First-principles data

According to r²SCAN, the (001) surface plane of Pt<sub>2</sub>RhSb (P4/mmm) (outermost layer RhSb, subsurface 2 Pt) has a work function φ of 4.5 eV.

According to r²SCAN, the (130) surface plane of Sc<sub>4</sub>AsS<sub>2</sub> (Cmcm) (outermost layer ScAs, subsurface 2 Sc) has a work function φ of 3.1 eV.

At the r²SCAN level, the (010) surface of Rh5Ge3 (Pbam) (ending in half a plane of RhGe over Rh) shows a work function φ of 4.6 eV.

At the r²SCAN+rVV10 level, the (001) surface plane of ordered AgTe<sub>0.5</sub>Se<sub>1.5</sub> (Cc) (outermost layer 2 Se, subsurface Ag<sub>2</sub>Te) shows a work function φ of 5.4 eV.

According to r²SCAN, the (101) surface plane of ScRh<sub>2</sub>Ge (I4/mmm) (outermost layer a half layer of Ge, subsurface Rh) has a work function φ of 4.6 eV.

According to r²SCAN, the (110) surface plane of Sc<sub>4</sub>TiN<sub>4</sub> (I4/m) (outermost layer ScN, subsurface N) has a work function φ of 2.4 eV.

At the r²SCAN level, the (10-11) surface plane of C14 HfFe<sub>2</sub> (P6<sub>3</sub>/mmc) (outermost layer Hf, subsurface 2 Fe) shows a work function φ of 3.9 eV.

At the r²SCAN+rVV10 level, the (110) surface plane of NaCl-type gadolinium monotelluride (outermost layer GdTe, subsurface GdTe) shows a work function φ of 3.0 eV.

At the r²SCAN level, the (101) surface plane of Hf<sub>2</sub>Al (I4/mcm) (outermost layer Hf, subsurface Al) shows a work function φ of 3.8 eV.

According to r²SCAN, the (100) surface plane of Rh<sub>3</sub>Te<sub>4</sub> (C2/m) (outermost layer a half layer of Rh, subsurface Te) has a work function φ of 4.8 eV.

According to r²SCAN+rVV10, the (110) surface plane of Ba<sub>5</sub>CrN<sub>5</sub> (C2/m) (outermost layer N, subsurface Ba and Ba) has a work function φ of 2.2 eV.

At the r²SCAN level, the (100) surface of Cu3SnO4 (Cm) (ending in 3 O over CuO) shows a work function φ of 5.4 eV.

According to r²SCAN, the (101) surface of La5Ru2Sn (I4/mcm) (ending in La over La and Ru) has a work function φ of 2.3 eV.

According to r²SCAN+rVV10, the (10-10) surface of BaPdSb (P-6m2) (ending in Ba over Sb) has a work function φ of 2.0 eV.

At the r²SCAN level, the (110) surface of AuPO4 (C2/c) (ending in half a plane of Au over 2 O) shows a work function φ of 8.1 eV.

According to r²SCAN, the (001) surface plane of SrNi<sub>2</sub>As<sub>2</sub> (I4/mmm) (outermost layer Sr, subsurface As) has a work function φ of 2.9 eV.

According to r²SCAN, the (010) surface plane of ordered Mn<sub>2</sub>Ga<sub>0.5</sub>Al<sub>0.5</sub> (P-1) (outermost layer Ga, subsurface Mn) has a work function φ of 4.4 eV.

According to r²SCAN, the (111) surface plane of Mn<sub>2</sub>TaAl (Fm-3m) (outermost layer Mn, subsurface Al) has a work function φ of 3.2 eV.

According to r²SCAN, the (01-1) surface of WMoO4 (P-1) (ending in 2 O over WMo) has a work function φ of 4.1 eV.

According to r²SCAN, the (10-11) surface plane of MgZr<sub>2</sub>C (P6<sub>3</sub>/mmc) (outermost layer Mg, subsurface Zr and C) has a work function φ of 3.7 eV.

According to r²SCAN, the (10-11) surface plane of Zr<sub>5</sub>C<sub>4</sub>O (R-3m) (outermost layer Zr, subsurface O and C) has a work function φ of 3.7 eV.

According to r²SCAN+rVV10, the (170) surface plane of BaSrZn<sub>3</sub> (Cmcm) (outermost layer Zn, subsurface BaZn) has a work function φ of 2.9 eV.

According to r²SCAN, the (10-11) surface plane of RhTe (rhodium monotelluride) (P6<sub>3</sub>/mmc) (outermost layer a half layer of Rh, subsurface Te) has a work function φ of 4.7 eV.

At the r²SCAN level, the (11-20) surface plane of Zr<sub>6</sub>CuBi<sub>2</sub> (P-62m) (outermost layer Zr, subsurface 2 Zr) shows a work function φ of 3.7 eV.